Calculated properties

According to r2SCAN meta-GGA, an O atom (bonded to 1 Ga and 2 Zn; 2.68 Å from the defect) at an O vacancy holding one H (charge -1; as H on metal; the missing O was bonded to 3 In; nearest metals In at 1.6 Å, In at 1.9 Å, In at 2.1 Å, Zn at 3.0 Å and Zn at 3.3 Å) in low-density a-InGaZnO₄ (ρ = 4.75 g/cm³) (remark: not checked against measurements; a learned potential made the glass; it may ionize in a larger cell; metals trap two of the electrons, and in HSE06 such forms are almost never as stable as charge +1; without the cell's charged background, about 0.2 eV higher per unit of positive charge; with the core hole its sign may differ) has an initial-state chemical shift of the O 1s binding energy from its mean in the defect-free film of -0.49 eV and an initial-state O 1s core-level binding energy shift relative to the same atom in the defect-free structure of -0.10 eV.